crystal, case, theory, remark, result
a-In–Ga–Zn–O with cation ratio In:Ga:Zn = 1:1:4, "O atom (neighbours Zn at 1.94 Å (which has 4 O), In at 2.07 Å (5 O), In at 2.11 Å (5 O); 2.54 Å from the defect) at interstitial H (charge -1; as H on metal; nearest metals Ga at 1.6 Å, In at 2.2 Å, Zn at 2.5 Å, In at 3.4 Å and Ga at 3.5 Å)", HSE06 ΔSCF on r2SCAN geometries, "not checked against measurements; a learned potential made the glass; usually not the lowest form at this charge; includes a lasting rearrangement of the glass; without the cell's charged background, about 0.2 eV higher per unit of positive charge", core-electron binding energy shift ΔCEBE of O 1s from the O mean in the defect-free film -0.58 eV
amorphous HfO2 between TiN(001) electrodes with 5.2 more O per nm², O atom (bonded to 1 Al at 1.76 Å and 2 Hf at 2.03 to 2.08 Å; bonded to the added Al; 4.0 Å into the amorphous HfO2 from the electrode's outer plane) at Al on Hf's site (3.1 Å into the amorphous HfO2 from the electrode's outer plane) in a stack, LAK ΔSCF on r2SCAN geometries, "atoms' shifts narrowly missed their lab check; one small model of the interface; the stack has a lower, rebuilt form; includes a wider rearrangement of the stack", O 1s core-level shift relative to the same atom in the defect-free structure 0.06 eV
low-density a-InGaZnO4 (ρ = 4.75 g/cm³), O atom (of those within 4 Å) whose 1s level changes most at an O vacancy (charge +2), LAK ΔSCF on r2SCAN geometries, "not checked against measurements; a learned potential made the glass; without the cell's charged background, about 0.2 eV higher per unit of positive charge; some sites aren't minima in HSE06; some sites include a lasting rearrangement of the glass", "ΔEB(O 1s) averaged over the 4 sites with a first coordination shell of 1 In and 2 Ga, measured from the mean O value in the film without defects 0.90 eV; mean O 1s core-level binding-energy shift over the 5 sites bonded to 1 In, 1 Ga and 1 Zn (relative to the O mean in the defect-free film) 0.58 eV"
amorphous Ga2O3, "O atom (neighbours Ga at 1.80 Å (which has 4 O), Ga at 1.87 Å (4 O), Ga at 1.93 Å (4 O); 2.11 Å from the defect) at an O vacancy holding one H (charge -1; as H on metal; the missing O was bonded to 3 Ga; nearest metals Ga at 1.6 Å, Ga at 1.9 Å, Ga at 2.4 Å, Ga at 3.2 Å and Ga at 3.5 Å)", r2SCAN ΔSCF, "not checked against measurements; a learned potential made the glass; metals trap two of the electrons, and in HSE06 such forms are almost never as stable as charge +1; without the cell's charged background, about 0.2 eV higher per unit of positive charge", core-electron binding energy shift ΔCEBE of O 1s from the O mean in the defect-free film 0.08 eV
clean Co(0001), "O atom (in OH; bonded to H, and to 3 Co of the surface) of reacted MeSO3H (split into CH3O2S (on Co) and OH (on Co)), coverage 1.19 × 10¹⁴ cm⁻²", r2SCAN ΔSCF on r2SCAN+rVV10 geometries, not checked against measurements; other products may be lower, "core-level O 1s binding-energy shift (relative to O bonded to H and S in gaseous MeSO3H, after adding the adsorbate-free surface's work function) -3.67 eV; initial-state part of the O 1s shift (relative to O bonded to H and S in gaseous MeSO3H, after adding the adsorbate-free surface's work function) -0.09 eV; final-state (screening) part of the O 1s shift (relative to O bonded to H and S in gaseous MeSO3H, after adding the adsorbate-free surface's work function) -3.58 eV"
hydroxyl-terminated α-Al2O3(0001) at a bridging OH coverage of 15.3 nm⁻², "O atom (in C3H8AlO2; bonded to C and Al; accepting an H bond from O) of the adsorbed product of the step O-AlMe(OiPr)* + H2O → O-Al(OH)(OiPr)* + CH4 (earlier: AlMe2(OiPr) monomer binds at O-H and loses Me as CH4), coverage 0.73 × 10¹⁴ cm⁻²", PBEsol ΔSCF on r2SCAN+rVV10 geometries, not checked against measurements; the product may have lower forms, ΔBE(O 1s) vs. O bonded to C and Al in AlMe2(OiPr)(g) -1.89 eV
"(0001) face of wurtzite-structure ZnO after hydroxylation, carrying 5.6 OH bridges per nm²", "O atom (in C2H5O3Zn; bonded to 2 O) of the adsorbed product of the step O-ZnEt* + O3 → O-Zn(CH2CH2-OOOH)* (earlier: ZnEt2 binds at O-H and loses Et as C2H6), coverage 0.92 × 10¹⁴ cm⁻²", r2SCAN ΔSCF on r2SCAN+rVV10 geometries, "not checked against measurements; the slab has an unscreened polarization field; the product may have lower forms; less sure, as electrons probably drifted into a level that the hole pulls down", core-level O 1s binding-energy shift (relative to O bonded to 2 O in gaseous O3) -9.28 eV; final-state (screening) part of the O 1s shift (relative to O bonded to 2 O in gaseous O3) -3.23 eV
non-crystalline Al2O3 layer over a non-crystalline In3GaZn2O8 underlayer, O atom (bonded to 3 Al at 1.77 to 1.97 Å; 2.8 Å from the defect's centre; 2.6 Å into the amorphous Al2O3 from the interface) at an O vacancy (charge 0; 4.2 Å into the amorphous Al2O3 from the interface) in a stack, PBEsol ΔSCF on HSE06 geometries, atoms' shifts narrowly missed their lab check; one small model of the interface; includes this model's interface dipole, "O 1s binding energy shift relative to the average inside the defect-free amorphous In3GaZn2O8 0.97 eV; O 1s binding energy shift due to initial-state effects, relative to the line averaged over the interior of the amorphous In3GaZn2O8 before the defect is introduced -0.16 eV; core-hole relaxation contribution to the O 1s chemical shift vs. the defect-free a-In3GaZn2O8 interior average 1.13 eV"
α-cristobalite SiO2(101) slab with single (Q3) silanols at a coverage of 4.9 nm⁻², "O atom (in a molecule with no bond to the surface; bonded to H and C; accepting an H bond from O, donating an H bond to O) of intact adsorbed acetylacetone (enol), coverage 0.61 × 10¹⁴ cm⁻²", PBEsol ΔSCF on r2SCAN+rVV10 geometries, not checked against measurements, core-level O 1s binding-energy shift (relative to O bonded to H and C in gaseous Hacac) 0.51 eV
"Si(110), with one H on each top Si atom", "O atom (in ClMoO2; bonded to Mo; one of 2 alike) of the adsorbed product of the step Si-H* + MoO2Cl2 → Si-MoO2Cl* + HCl, coverage 0.80 per nm²", HSE06 ΔSCF on r2SCAN+rVV10 geometries, "not checked against measurements; the product may have lower forms; less sure, as electrons probably drifted into a level that the hole pulls down", "EB(O 1s) − EB(O 1s, O bonded to Mo in MoO2Cl2 gas) -3.03 eV"
amorphous In-Ga-Zn oxide (In:Ga:Zn = 2:1:3), "O atom (neighbours Zn at 2.00 Å (which has 4 O), In at 2.13 Å (5 O), Zn at 2.14 Å (4 O), Zn at 2.14 Å (5 O); 2.81 Å from the defect) at an O vacancy holding one H (charge +1; as H on metal; the missing O was bonded to 2 In and 1 Zn; nearest metals Zn at 1.8 Å, In at 2.0 Å, In at 2.3 Å, In at 3.3 Å and Zn at 3.5 Å)", HSE06 ΔSCF on r2SCAN geometries, "not checked against measurements; a learned potential made the glass; without the cell's charged background, about 0.2 eV higher per unit of positive charge", core-electron binding energy shift ΔCEBE of O 1s from the O mean in the defect-free film -0.27 eV
HfO2 on Si(001), O atom (bonded to 4 Hf at 2.05 to 2.27 Å; 2.6 Å from the defect's centre; 4.4 Å into the amorphous HfO2 from the interface) at an O vacancy (charge 0; 4.2 Å into the amorphous HfO2 from the interface) in a stack, HSE06 ΔSCF, atoms' shifts narrowly missed their lab check; one small model of the interface, O 1s binding energy shift relative to the average inside the defect-free amorphous HfO2 0.41 eV